First-principles data

thermal ALD of Al3Ta on Al-terminated Al3Ta(110) using Ta(CH3O)5, AlCl3 and H2 in sequence, doses: 10 Pa for 2 s then 100 Pa for 10 s then 100 Pa for 10 s, with 5 s purges by a mean-field microkinetic model on optB88-vdW//rev-vdW-DF2 (worse than guessing on published processes) (remark: this model missed its lab check; the model has no sink for the precursor's carbon, so any that stays limits growth; saturation is unsure, as dense layers rebuild the surface; no growth of Al3Ta, with solid Ta2O5 favoured; that may be false, as this functional puts deposition too far uphill) -> net Al GPC at 400 °C -0.030 atoms/nm², net Ta GPC at 400 °C -0.010 atoms/nm²
thermal atomic layer deposition of CoAl from CoH(PF3)4, followed by Al(CH3)3 and then H2, on the mixed Al/Co-terminated CoAl(110) surface, doses: 10 Pa for 2 s then 100 Pa for 10 s then 100 Pa for 10 s, with 5 s purges by a mean-field microkinetic model on optB88-vdW//rev-vdW-DF2 (worse than guessing on published processes) (remark: this model missed its lab check; growth from the precursor alone may be false; no growth of CoAl, with solid AlP favoured; that may be false, as this functional puts deposition too far uphill; not yet steady) -> net Al GPC at 200 °C 0.013 atoms/nm², net Co GPC at 200 °C 0.012 atoms/nm²
thermal ALD of CuAl2 on Al-terminated θ-CuAl2(001) from Cu(hfac)(vtms), then AlH3(N(CH3)3), doses: 10 Pa for 2 s then 100 Pa for 10 s, with 5 s purges, hfac: hexafluoroacetylacetonate, vtms: vinyltrimethylsilane, SiC5H12 by a mean-field microkinetic model on optB88-vdW//rev-vdW-DF2 (worse than guessing on published processes) (remark: this model missed its lab check; the model has no sink for the precursor's carbon, so any that stays limits growth; some by-products' volatility is assumed; saturation is unsure, as dense layers rebuild the surface; the cycles deposit an excess of the co-reactant's metal, with solid Al2O3 favoured; the co-reactant alone keeps depositing its own metal) -> net Al GPC at 100 °C 780 atoms/nm², net Cu GPC at 100 °C 0.00 atoms/nm², net Al GPC at 200 °C 160000 atoms/nm², net Cu GPC at 200 °C 0.012 atoms/nm², net Al GPC at 300 °C 1.4e+06 atoms/nm², net Cu GPC at 300 °C 0.061 atoms/nm²
thermal ALD of TiAl on Al-terminated γ-TiAl(110) from Ti(N(CH3)2)4, then Al(CH3)2Cl, then H2, doses: 10 Pa for 2 s then 100 Pa for 10 s then 100 Pa for 10 s, with 5 s purges by a mean-field microkinetic model on optB88-vdW//rev-vdW-DF2 (worse than guessing on published processes) (remark: this model missed its lab check; the model has no sink for the precursor's carbon, so any that stays limits growth; saturation is unsure, as dense layers rebuild the surface; no growth of TiAl, with solid C favoured; that may be false, as this functional puts deposition too far uphill; the co-reactant alone keeps depositing its own metal; not yet steady) -> net Al GPC at 300 °C 0.38 atoms/nm², net Ti GPC at 300 °C 0.00 atoms/nm²
thermal ALD of RuAl on Al-terminated RuAl(100) from Ru(acac)2(CO)2, then Al(CH3)2Cl, then H2, doses: 10 Pa for 2 s then 100 Pa for 10 s then 100 Pa for 10 s, with 5 s purges, acac: acetylacetonate by a mean-field microkinetic model on r²SCAN+rVV10//rev-vdW-DF2 (worse than guessing on published processes) (remark: this model missed its lab check; the model has no sink for the precursor's carbon, so any that stays limits growth; saturation is unsure, as dense layers rebuild the surface; the cycles deposit an excess of the co-reactant's metal, with solid Al2O3 favoured; the co-reactant alone keeps depositing its own metal) -> net Al GPC at 400 °C 81 atoms/nm², net Ru GPC at 400 °C 0.00 atoms/nm²
thermal ALD process for Al3Sc with ScCl3 as the first precursor and Al(C2H5)3 as the second reactant on Al- and Sc-co-terminated Al3Sc(111), doses: 10 Pa for 2 s then 100 Pa for 10 s, with 5 s purges by a mean-field microkinetic model on optB88-vdW//rev-vdW-DF2 (worse than guessing on published processes) (remark: this model missed its lab check; the cycles deposit an excess of the co-reactant's metal, with solid Al4C3 favoured; the co-reactant alone keeps depositing its own metal) -> net Al GPC at 100 °C 1.8 atoms/nm², net Sc GPC at 100 °C 0.00 atoms/nm²
thermal ALD of RhAl on Al/Rh-terminated RhAl(110) from [RhCl(CO)2]2, then Al(CH3CH(CH2)CH3)3, doses: 10 Pa for 2 s then 100 Pa for 10 s, with 5 s purges by a mean-field microkinetic model on r²SCAN+rVV10//rev-vdW-DF2 (worse than guessing on published processes) (remark: this model missed its lab check; growth from the precursor alone may be false; the model has no sink for the precursor's carbon, so any that stays limits growth; growth, with solid C favoured; the co-reactant alone keeps depositing its own metal) -> net Al GPC at 300 °C 33 atoms/nm², net Rh GPC at 300 °C 26 atoms/nm²
thermal atomic layer deposition of IrAl from Ir(CH2CHCH2)(CO)3, followed by AlI3 and then H2, on the mixed Al/Ir-terminated IrAl(110) surface, doses: 10 Pa for 2 s then 100 Pa for 10 s then 100 Pa for 10 s, with 5 s purges by a mean-field microkinetic model on r²SCAN+rVV10//rev-vdW-DF2 (worse than guessing on published processes) (remark: this model missed its lab check; growth from the precursor alone may be false; the model has no sink for the precursor's carbon, so any that stays limits growth; self-limited growth) -> net Al GPC at 200 °C 4.0 atoms/nm², net Ir GPC at 200 °C 4.0 atoms/nm², net Al GPC at 300 °C 4.0 atoms/nm², net Ir GPC at 300 °C 4.0 atoms/nm², net Al GPC at 400 °C 16 atoms/nm², net Ir GPC at 400 °C 16 atoms/nm²